At the r²SCAN, quasi-harmonic to first order level, Cs2Li2SiO4 (P-1) shows a r²SCAN orientation-averaged coefficient of linear thermal expansion at 300 K of 18.7 10⁻⁶/K, a r2SCAN-calculated mean Grüneisen constant at 300 K of 1.11 and a (∂P/∂T)_V at 300 K (r2SCAN) of 2.16 MPa/K.

At the r²SCAN, quasi-harmonic to first order level, Ag2BeGeO4 (I-4) shows a r²SCAN orientation-averaged coefficient of linear thermal expansion at 300 K of 8.4 10⁻⁶/K, a linear thermal expansivity α averaged from 300 K to 1000 K using the r2SCAN meta-GGA of 10.1 10⁻⁶/K, a r2SCAN-calculated mean Grüneisen constant at 300 K of 1.20 and a (∂P/∂T)_V at 300 K (r2SCAN) of 3.15 MPa/K.

According to r²SCAN, quasi-harmonic to first order, Ti4GeSi3 (P21/m) has a r²SCAN orientation-averaged coefficient of linear thermal expansion at 300 K of 8.6 10⁻⁶/K, a linear thermal expansivity α averaged from 300 K to 1000 K using the r2SCAN meta-GGA of 9.6 10⁻⁶/K, a (∂P/∂T)_V at 300 K (r2SCAN) of 3.74 MPa/K, a r2SCAN lattice thermal expansion coefficient (1/a)(da/dT) at 300 K of 7.1 10⁻⁶/K, a linear thermal expansion coefficient along the b axis at 300 K (r2SCAN) of 8.3 10⁻⁶/K and a c-axis CTE at 300 K (r2SCAN) of 10.3 10⁻⁶/K.

According to r²SCAN, quasi-harmonic to first order, N5Ta4 (I4/m) has a r²SCAN orientation-averaged coefficient of linear thermal expansion at 300 K of 5.6 10⁻⁶/K, a linear thermal expansivity α averaged from 300 K to 1000 K using the r2SCAN meta-GGA of 6.7 10⁻⁶/K, a r2SCAN-calculated mean Grüneisen constant at 300 K of 1.82 and a (∂P/∂T)_V at 300 K (r2SCAN) of 5.07 MPa/K.

At the r²SCAN, quasi-harmonic to first order level, Cu2SSe2Si (Cmc21) shows a r²SCAN orientation-averaged coefficient of linear thermal expansion at 300 K of 11.5 10⁻⁶/K, a linear thermal expansivity α averaged from 300 K to 1000 K using the r2SCAN meta-GGA of 12.3 10⁻⁶/K, a r2SCAN-calculated mean Grüneisen constant at 300 K of 1.34 and a (∂P/∂T)_V at 300 K (r2SCAN) of 2.57 MPa/K.

According to r²SCAN, quasi-harmonic to first order, Mg4Se5Zn (R3m) has a r²SCAN orientation-averaged coefficient of linear thermal expansion at 300 K of 6.3 10⁻⁶/K, a linear thermal expansivity α averaged from 300 K to 1000 K using the r2SCAN meta-GGA of 7.1 10⁻⁶/K, a r2SCAN-calculated mean Grüneisen constant at 300 K of 0.65 and a (∂P/∂T)_V at 300 K (r2SCAN) of 0.97 MPa/K.

At the r²SCAN, quasi-harmonic to first order level, FeMnNiS4 (Imma) shows a r²SCAN orientation-averaged coefficient of linear thermal expansion at 300 K of 10.4 10⁻⁶/K, a linear thermal expansivity α averaged from 300 K to 1000 K using the r2SCAN meta-GGA of 11.4 10⁻⁶/K, a r2SCAN-calculated mean Grüneisen constant at 300 K of 1.14 and a (∂P/∂T)_V at 300 K (r2SCAN) of 2.53 MPa/K.

According to r²SCAN, quasi-harmonic to first order, ZrO2 (zirconium(IV) oxide) (Pca21) has a r²SCAN orientation-averaged coefficient of linear thermal expansion at 300 K of 7.1 10⁻⁶/K, a linear thermal expansivity α averaged from 300 K to 1000 K using the r2SCAN meta-GGA of 8.4 10⁻⁶/K, a r2SCAN-calculated mean Grüneisen constant at 300 K of 1.56, a (∂P/∂T)_V at 300 K (r2SCAN) of 4.26 MPa/K, a r2SCAN lattice thermal expansion coefficient (1/a)(da/dT) at 300 K of 8.8 10⁻⁶/K and a linear thermal expansion coefficient along the b axis at 300 K (r2SCAN) of 5.8 10⁻⁶/K. In experiments on ZrO2 (monoclinic (baddeleyite), P21/c), the linear thermal expansion coefficient is 8 10⁻⁶/K (293 to 1353 K). In experiments on ZrO2 (phase not stated), the linear thermal expansion coefficient is 9.6 10⁻⁶/K (engineering ceramic).

According to r²SCAN, quasi-harmonic to first order, AsSc3Te2 (C2/m) has a r²SCAN orientation-averaged coefficient of linear thermal expansion at 300 K of 12.2 10⁻⁶/K, a linear thermal expansivity α averaged from 300 K to 1000 K using the r2SCAN meta-GGA of 12.9 10⁻⁶/K, a r2SCAN-calculated mean Grüneisen constant at 300 K of 1.546 and a (∂P/∂T)_V at 300 K (r2SCAN) of 2.58 MPa/K.

At the r²SCAN, quasi-harmonic to first order level, Ca4O9Ta2 (P-3c1) shows a r²SCAN orientation-averaged coefficient of linear thermal expansion at 300 K of 8.04 10⁻⁶/K, a linear thermal expansivity α averaged from 300 K to 1000 K using the r2SCAN meta-GGA of 9.4 10⁻⁶/K, a r2SCAN-calculated mean Grüneisen constant at 300 K of 1.24 and a (∂P/∂T)_V at 300 K (r2SCAN) of 2.97 MPa/K.

According to r²SCAN, quasi-harmonic to first order, CClGd2 (P63/mmc) has a r²SCAN orientation-averaged coefficient of linear thermal expansion at 300 K of 13.4 10⁻⁶/K, a linear thermal expansivity α averaged from 300 K to 1000 K using the r2SCAN meta-GGA of 14.1 10⁻⁶/K, a r2SCAN-calculated mean Grüneisen constant at 300 K of 1.54 and a (∂P/∂T)_V at 300 K (r2SCAN) of 2.89 MPa/K.

According to r²SCAN, quasi-harmonic to first order, LuScO2 (R-3m) has a r²SCAN orientation-averaged coefficient of linear thermal expansion at 300 K of 6.6 10⁻⁶/K, a linear thermal expansivity α averaged from 300 K to 1000 K using the r2SCAN meta-GGA of 7.7 10⁻⁶/K, a r2SCAN-calculated mean Grüneisen constant at 300 K of 1.13 and a (∂P/∂T)_V at 300 K (r2SCAN) of 2.46 MPa/K.

At the r²SCAN, quasi-harmonic to first order level, EuLiSn (P-6m2) shows a r²SCAN orientation-averaged coefficient of linear thermal expansion at 300 K of 17.3 10⁻⁶/K, a linear thermal expansivity α averaged from 300 K to 1000 K using the r2SCAN meta-GGA of 17.8 10⁻⁶/K, a r2SCAN-calculated mean Grüneisen constant at 300 K of 1.17 and a (∂P/∂T)_V at 300 K (r2SCAN) of 1.75 MPa/K.

At the r²SCAN, quasi-harmonic to first order level, C15 Pd2Sr shows a r²SCAN orientation-averaged coefficient of linear thermal expansion at 300 K of 14.06 10⁻⁶/K, a linear thermal expansivity α averaged from 300 K to 1000 K using the r2SCAN meta-GGA of 14.4 10⁻⁶/K, a r2SCAN-calculated mean Grüneisen constant at 300 K of 1.88 and a (∂P/∂T)_V at 300 K (r2SCAN) of 3.77 MPa/K.

At the r²SCAN, quasi-harmonic to first order level, Hf3AlB8 (P6/mmm) shows a r²SCAN orientation-averaged coefficient of linear thermal expansion at 300 K of 6.3 10⁻⁶/K, a linear thermal expansivity α averaged from 300 K to 1000 K using the r2SCAN meta-GGA of 8.14 10⁻⁶/K, a r2SCAN-calculated mean Grüneisen constant at 300 K of 1.53 and a (∂P/∂T)_V at 300 K (r2SCAN) of 4.26 MPa/K.

According to r²SCAN, quasi-harmonic to first order, Hf2N3Sc (P-3m1) has a r²SCAN orientation-averaged coefficient of linear thermal expansion at 300 K of 6.7 10⁻⁶/K, a linear thermal expansivity α averaged from 300 K to 1000 K using the r2SCAN meta-GGA of 7.89 10⁻⁶/K, a r2SCAN-calculated mean Grüneisen constant at 300 K of 1.76 and a (∂P/∂T)_V at 300 K (r2SCAN) of 4.97 MPa/K.